DFT results

Intact adsorbed TaCl5 on (0001) face of low quartz (α-SiO2), terminated by geminal silanols at 9.7 per nm² (surface coverage 0.70 nm⁻²) was studied in r²SCAN on r²SCAN+rVV10 geometries, where its shift of the vacuum level by the adsorbate (relative to the adsorbate-free surface) equals 0.22 eV.